[DFT-r2SCAN] single Mg impurity in organosilicate low-k glass (SiCOH) with one methyl group for each three Si, charge state +1, EF at midgap, averaged over the lowest-energy site of each cell (remark: not checked against measurements; the glass is a bond-switching model): solution energy (against bulk Mg) = 0.86 eV, solution energy (against a free Mg atom) = -0.85 eV
[r2SCAN+rVV10] substrate-free Hf0.5Zr0.5O2 film with a thickness of 2 cation layers, cut parallel to the (001) plane of the polar Pca21 crystal, clean slab, c as the polar axis, Hf layers alternating with Zr layers, sides named by the initial, as-cut polarization (remark: not checked against measurements; the film left that phase as it relaxed, and what it became depends on the search): spacing between cation layers 1 and 2 (counted from the polarization's positive face) = 2.761 Å
[r2SCAN+rVV10//rev-vdW-DF2] RuOF(ads) → RuO(ads) + F(ads) on Ru(0001) at a Zn precoverage of 13.8 nm⁻², cell cross-section 1.02 nm^2 (remark: the same calculation in rev-vdW-DF2 missed its lab check on clean surfaces' barriers): activation barrier from the adsorbed reactant = 0.19 eV, energy of the transition state less that on the clean surface, both relative to the gas = -1.70 eV
[ωB97M-V//ωB97X-D3(BJ)] gas-phase reaction e + Ni(C2H4)(CO)3 → CO⁺ + Ni(C2H4)(CO)2 + 2e (remark: not checked against measurements): thermochemical threshold energy at 0 K = 14.76 eV